Relaxed structures from a DFT study of Pt on Si's site next to Sb on Si's site in Si (Fd-3m)

They can include metastable forms, forms that only their symmetry keeps from distorting, and reference structures, such as a clean host or a free molecule. Many lattices were held, and may come from another functional. Learned potentials proposed many of the starting structures, and made any amorphous part.

A supercell with the defect (1 Pt, 1 Sb and 214 Si atoms, net moment 3 μB), relaxed in HSE06:
216
Lattice="16.3327 0 0 0 0 16.3327 0 -16.3327 0" pbc="T T T"
Pt 8.705 -1.91 0.549
Si 11.677 -4.869 0.582
Si 0.683 -15.651 0.68
Si 6.109 -15.636 0.682
Si 11.565 -15.644 0.667
Si 3.394 -12.922 0.678
Si 8.845 -12.932 0.679
Si 14.297 -12.924 0.678
Si 0.684 -10.212 0.676
Si 6.123 -10.21 0.68
Si 11.57 -10.213 0.678
Si 3.395 -7.493 0.677
Si 8.848 -7.494 0.681
Si 14.313 -7.508 0.674
Si 0.686 -4.765 0.678
Si 6.115 -4.761 0.665
Si 3.405 -2.039 0.678
Si 14.3 -2.043 0.681
Si 4.75 -14.276 2.041
Si 10.206 -14.293 2.039
Si 15.662 -14.28 2.038
Si 2.039 -11.565 2.041
Si 7.485 -11.571 2.04
Si 12.932 -11.57 2.041
Si 4.755 -8.855 2.038
Si 10.207 -8.856 2.04
Si 15.665 -8.858 2.044
Si 2.045 -6.125 2.04
Si 7.455 -6.147 2.025
Si 4.769 -3.398 2.037
Sb 10.186 -3.379 2.017
Si 15.663 -3.401 2.039
Si 2.046 -0.678 2.04
Si 12.955 -0.647 2.025
Si 12.967 -6.161 2.053
Si 7.455 -0.644 2.054
Si 3.403 -15.65 3.403
Si 8.835 -15.639 3.403
Si 14.307 -15.636 3.404
Si 0.685 -12.926 3.405
Si 6.122 -12.929 3.403
Si 11.566 -12.931 3.399
Si 3.399 -10.211 3.404
Si 8.844 -10.212 3.404
Si 14.292 -10.21 3.402
Si 0.684 -7.486 3.402
Si 6.109 -7.5 3.404
Si 11.567 -7.497 3.402
Si 3.406 -4.759 3.398
Si 14.303 -4.762 3.401
Si 0.686 -2.039 3.404
Si 6.115 -2.026 3.399
Si 8.751 -4.869 3.508
Si 11.677 -1.944 3.508
Si 2.043 -14.29 4.764
Si 7.484 -14.279 4.774
Si 12.93 -14.286 4.763
Si 4.763 -11.569 4.764
Si 10.209 -11.57 4.764
Si 15.653 -11.569 4.764
Si 7.484 -8.851 4.764
Si 12.933 -8.85 4.766
Si 2.042 -8.847 4.764
Si 10.218 -6.161 4.8
Si 4.76 -6.123 4.762
Si 15.657 -6.127 4.766
Si 2.045 -3.402 4.763
Si 7.454 -3.386 4.786
Si 12.967 -3.414 4.799
Si 4.755 -0.68 4.773
Si 15.658 -0.677 4.763
Si 10.194 -0.647 4.788
Si 6.123 -15.651 6.125
Si 0.682 -15.65 6.127
Si 11.572 -15.636 6.141
Si 3.403 -12.931 6.125
Si 8.846 -12.922 6.133
Si 14.292 -12.929 6.126
Si 0.681 -10.208 6.125
Si 6.122 -10.209 6.127
Si 11.569 -10.21 6.127
Si 3.402 -7.486 6.125
Si 8.842 -7.508 6.147
Si 14.292 -7.486 6.125
Si 0.684 -4.763 6.125
Si 6.109 -4.765 6.139
Si 11.567 -4.763 6.136
Si 3.396 -2.039 6.132
Si 8.848 -2.043 6.133
Si 14.313 -2.035 6.147
Si 4.763 -14.29 7.487
Si 10.206 -14.281 7.496
Si 15.652 -14.29 7.486
Si 2.042 -11.569 7.486
Si 7.483 -11.565 7.49
Si 12.931 -11.569 7.487
Si 10.209 -8.859 7.498
Si 4.763 -8.847 7.485
Si 15.653 -8.847 7.486
Si 2.042 -6.125 7.486
Si 7.484 -6.125 7.489
Si 12.933 -6.127 7.489
Si 4.754 -3.4 7.494
Si 10.207 -3.401 7.494
Si 15.665 -3.405 7.497
Si 2.039 -0.679 7.489
Si 7.484 -0.677 7.487
Si 12.931 -0.677 7.491
Si 3.402 -15.651 8.848
Si 8.846 -15.651 8.85
Si 14.293 -15.65 8.85
Si 0.681 -12.93 8.848
Si 6.123 -12.93 8.848
Si 3.402 -10.209 8.847
Si 14.292 -10.208 8.847
Si 0.681 -7.487 8.847
Si 6.122 -7.488 8.848
Si 11.569 -7.488 8.849
Si 14.292 -4.763 8.849
Si 6.123 -2.041 8.849
Si 11.571 -12.926 8.852
Si 8.846 -10.213 8.852
Si 3.399 -4.766 8.85
Si 8.844 -4.765 8.851
Si 0.684 -2.037 8.851
Si 11.57 -2.039 8.852
Si 2.042 -14.29 10.208
Si 7.485 -14.289 10.209
Si 12.93 -14.291 10.21
Si 4.763 -11.569 10.208
Si 10.207 -11.568 10.207
Si 15.652 -11.569 10.208
Si 7.483 -8.851 10.204
Si 2.042 -8.847 10.208
Si 12.931 -8.848 10.208
Si 4.763 -6.125 10.207
Si 10.209 -6.125 10.209
Si 15.653 -6.126 10.207
Si 2.039 -3.403 10.204
Si 7.485 -3.401 10.21
Si 12.932 -3.402 10.209
Si 4.763 -0.678 10.208
Si 10.207 -0.679 10.211
Si 15.656 -0.679 10.206
Si 0.68 -15.651 11.569
Si 6.126 -15.653 11.57
Si 11.568 -15.651 11.571
Si 3.403 -12.931 11.57
Si 8.847 -12.924 11.563
Si 14.291 -12.931 11.57
Si 0.681 -10.209 11.569
Si 6.123 -10.209 11.569
Si 11.571 -10.213 11.565
Si 3.403 -7.487 11.569
Si 8.846 -7.494 11.561
Si 14.292 -7.487 11.568
Si 0.685 -4.766 11.565
Si 6.122 -4.764 11.568
Si 11.566 -4.761 11.57
Si 3.394 -2.039 11.56
Si 8.845 -2.04 11.571
Si 14.297 -2.039 11.563
Si 4.765 -14.292 12.93
Si 10.205 -14.28 12.919
Si 15.653 -14.291 12.93
Si 2.042 -11.569 12.929
Si 7.485 -11.57 12.928
Si 12.93 -11.571 12.93
Si 10.206 -8.857 12.92
Si 4.764 -8.848 12.929
Si 15.652 -8.847 12.929
Si 2.043 -6.125 12.929
Si 7.484 -6.136 12.918
Si 12.93 -6.124 12.925
Si 4.75 -3.402 12.915
Si 10.206 -3.4 12.931
Si 15.663 -3.399 12.919
Si 2.043 -0.677 12.928
Si 7.485 -0.679 12.932
Si 12.938 -0.681 12.922
Si 3.404 -15.653 14.292
Si 14.289 -15.651 14.29
Si 8.848 -15.641 14.279
Si 0.68 -12.93 14.29
Si 6.126 -12.932 14.292
Si 11.568 -12.932 14.29
Si 3.402 -10.209 14.29
Si 8.846 -10.211 14.29
Si 14.293 -10.211 14.289
Si 0.682 -7.489 14.288
Si 6.123 -7.486 14.29
Si 11.572 -7.502 14.275
Si 3.403 -4.764 14.289
Si 8.835 -4.764 14.277
Si 14.307 -4.766 14.274
Si 0.684 -2.041 14.289
Si 6.109 -2.043 14.275
Si 11.565 -2.029 14.283
Si 2.043 -14.289 15.649
Si 4.763 -11.569 15.649
Si 12.931 -8.852 15.649
Si 7.484 -8.849 15.649
Si 10.194 -6.149 15.619
Si 15.658 -6.125 15.649
Si 2.046 -3.401 15.65
Si 7.455 -3.415 15.615
Si 12.955 -3.386 15.618
Si 10.213 -0.656 15.627
Si 15.655 -0.677 15.649
Si 7.485 -14.294 15.651
Si 12.938 -14.283 15.653
Si 10.207 -11.572 15.651
Si 15.656 -11.567 15.65
Si 2.039 -8.851 15.65
Si 4.755 -6.134 15.651
Si 4.768 -0.679 15.651
